DFT results

compound & symmetry & system & functional & calculated band gap [eV] \\
\hline
Al4P2BiSb & Pmm2 & -1.2% uniaxial strain along [010] & PBE0 & 1.4 \\